Simulation summary

r²SCAN+rVV10 predicts that non-crystalline C95H5 (ρ = 3.389 g/cm³) (remark: a learned potential made the glass) has a Young's modulus (Y) of 919 GPa, a mean coordination number of 3.87, a mean bond distance of 1.511 angstrom, a formation energy of 0.602 eV atom⁻¹ and a pressure of 28 GPa.
r²SCAN+rVV10 predicts that non-crystalline Si49H40N11 (ρ = 1.806 g/cm³) (remark: a learned potential made the glass) has a Young's modulus (Y) of 50.1 GPa, a mean bond distance of 2.164 angstrom, a formation energy of -0.0826 eV atom⁻¹ and a pressure of 0.47 GPa.
r²SCAN+rVV10 predicts that non-crystalline C59H41 (ρ = 1.543 g/cm³) (remark: a learned potential made the glass) has a Young's modulus (Y) of 64.4 GPa, a mean coordination number of 3.19, a mean bond distance of 1.432 angstrom, a formation energy of 0.119 eV atom⁻¹ and a pressure of 2.0 GPa.
r²SCAN+rVV10 predicts that non-crystalline Si61H33N6 (ρ = 1.900 g/cm³) (remark: a learned potential made the glass) has a Young's modulus (Y) of 58.8 GPa, a mean coordination number of 3.90, a mean bond distance of 2.274 angstrom, a formation energy of 0.0819 eV atom⁻¹ and a pressure of 0.69 GPa.
r²SCAN+rVV10 predicts that non-crystalline B80Si15N5 (ρ = 1.943 g/cm³) (remark: a learned potential made the glass) has a Young's modulus (Y) of 163 GPa, a mean coordination number of 5.14, a mean bond distance of 1.848 angstrom, a formation energy of 0.270 eV atom⁻¹ and a pressure of -5.4 GPa.
r²SCAN+rVV10 gives non-crystalline Si (ρ = 2.402 g/cm³) (remark: a learned potential made the glass) a Young's modulus (Y) of 127 GPa, a mean coordination number of 4.00, a mean bond distance of 2.338 angstrom, a formation energy of 0.234 eV atom⁻¹ and a pressure of 2.8 GPa.
r²SCAN+rVV10 gives amorphous Si72H28 at 2.260 g/cm³ (remark: a learned potential made the glass) a Young's modulus (Y) of 96.5 GPa, a mean bond distance of 2.323 angstrom, a formation energy of 0.239 eV atom⁻¹ and a pressure of 5.2 GPa.
r²SCAN+rVV10 predicts that non-crystalline Si78H22 (ρ = 2.319 g/cm³) (remark: a learned potential made the glass) has a Young's modulus (Y) of 101 GPa, a mean coordination number of 4.02, a mean bond distance of 2.325 angstrom, a formation energy of 0.250 eV atom⁻¹ and a pressure of 5.0 GPa.